Simulation summary

formula, symmetry, system, method, result
InTi2RuO5, Cmcm, -, r2SCAN+U, mass density 5.74 g cm⁻³; energy relative to competing phases 331 meV/atom; DOS at the Fermi level 0.16 per eV per atom
Co₂Ga₃, "P4/mmm, #123", -, r²SCAN, mass density 7.90 g cm⁻³; energy relative to competing phases 70 meV/atom; cohesive energy of the solid 3.72 eV atom⁻¹; DOS at the Fermi level 0.39 per eV per atom
GeV₂O₇, "C2/c, #15", -, r²SCAN, mass density 4.83 g cm⁻³; energy relative to competing phases 43 meV/atom; cohesive energy of the solid 5.55 eV atom⁻¹
W₅AuBi, "R3m, #160", -, r²SCAN, mass density 18.06 g cm⁻³; energy relative to competing phases 670 meV/atom; cohesive energy of the solid 5.84 eV atom⁻¹; DOS at the Fermi level 0.41 per eV per atom
GaTi₂SiN₅, "C2/c, #15", -, r²SCAN, mass density 4.59 g cm⁻³; energy relative to competing phases 91 meV/atom; cohesive energy of the solid 5.81 eV atom⁻¹
MgMn2MoO6, R3, -, r2SCAN+U, mass density 4.92 g cm⁻³; energy relative to competing phases 53 meV/atom
Cu2ZnMn(AsO4)2, P1, -, r2SCAN+U, mass density 4.54 g cm⁻³; energy relative to competing phases 75 meV/atom
MgRu₃Sb₃, "P6₁, #169", -, r2SCAN+rVV10, mass density 8.90 g cm⁻³; energy relative to competing phases 59 meV/atom; cohesive energy of the solid 4.54 eV atom⁻¹; DOS at the Fermi level 0.45 per eV per atom
AlHfVO₆, "P2₁/c, #14", -, r²SCAN, mass density 6.34 g cm⁻³; energy relative to competing phases 75 meV/atom; cohesive energy of the solid 6.62 eV atom⁻¹
AlV₈N₉, "R-3m, #166", -, r²SCAN, mass density 6.12 g cm⁻³; energy relative to competing phases 33 meV/atom; cohesive energy of the solid 6.02 eV atom⁻¹; DOS at the Fermi level 0.11 per eV per atom
Lu₂MoO₅, "C2/m, #12", -, r²SCAN, mass density 8.65 g cm⁻³; energy relative to competing phases 8 meV/atom; cohesive energy of the solid 6.78 eV atom⁻¹
Zn₃Sb₂P₄, "P2₁/c, #14", without spin polarization, r2SCAN+rVV10, mass density 4.57 g cm⁻³; cohesive energy of the solid 2.93 eV atom⁻¹
SrSnO, "P2₁/m, #11", -, r²SCAN, mass density 5.11 g cm⁻³; energy relative to competing phases 62 meV/atom; cohesive energy of the solid 4.55 eV atom⁻¹; DOS at the Fermi level 0.03 per eV per atom
PdZrF₈, "Pmn2₁, #31", -, r2SCAN+rVV10, mass density 4.80 g cm⁻³; energy relative to competing phases 40 meV/atom; cohesive energy of the solid 4.45 eV atom⁻¹
Nb₂WCoB₃, "Cmcm, #63", -, r²SCAN, mass density 10.12 g cm⁻³; energy relative to competing phases 11 meV/atom; cohesive energy of the solid 6.94 eV atom⁻¹; DOS at the Fermi level 0.43 per eV per atom
NaCa₆NiGe₂O₁₂, "R32, #155", -, r²SCAN, mass density 4.23 g cm⁻³; cohesive energy of the solid 5.26 eV atom⁻¹